{"compound": "strontium gold oxide SrAu2O4", "space_group": "I4_1/a, #88", "method": "r2SCAN", "formation energy [eV per atom]": -1.25}
{"compound": "BaMgGeS4", "space_group": "I-4, #82", "method": "r2SCAN", "formation energy [eV per atom]": -1.40}
{"compound": "ZrGeSb", "space_group": "Pnma, #62", "method": "r2SCAN", "formation energy [eV per atom]": -0.61}
{"compound": "CaTe3", "space_group": "Im-3m", "method": "r²SCAN+rVV10", "formation energy [eV per atom]": -0.85}
{"compound": "sodium barium telluride Na4BaTe2", "space_group": "P2_1/m, #11", "method": "r²SCAN+rVV10", "formation energy [eV per atom]": -1.04}
{"compound": "intermetallic Li2PtAu", "space_group": "I4/mmm, #139", "method": "PBEsol", "formation energy [eV per atom]": -0.50}
{"compound": "ordered Mg0.75Zn0.25", "space_group": "I4/mmm, #139", "method": "r2SCAN", "formation energy [eV per atom]": 0.00}
{"compound": "cadmium zinc telluride Cd2ZnTe3", "space_group": "Imm2, #44", "method": "r²SCAN+rVV10", "formation energy [eV per atom]": -0.52}